Calculated properties

monoclinic hafnium oxide, defect pair of a substitutional barium impurity at the hafnium site and a substitutional sulfur impurity at the oxygen site, charge +1, spin 1/2, on the O site with 3 Hf at a mean 2.08 Å, about C1 symmetry, nucleus: Ba with 7 O at 2.34 to 3.36 Å and 1 S at 2.84 Å, part of the defect, 2.84 Å from the atom with the most spin
functional: HSE06
remark: this charge is never the stable one; the sign means little, as η is near 1
CQ(¹³⁷Ba): -137 MHz
η: 0.90